DFT results

BaSnGe3O9 (No. 188) by r²SCAN -> bulk modulus K 103 GPa